Calculated properties

At the LDA level, LiO$_2$ (space group Pnnm) shows an E$_f$ of -1.24 eV per atom.
At the r2SCAN+D4 level, C6H5IN2 (space group P-1) (remark: doubtful) shows an average electron effective mass of 4.38 m₀.